In₂GaAlN₄ in Pm, +2% strain along [010], no Poisson relaxation by HSE06@PBE -> calculated energy gap 1.63 eV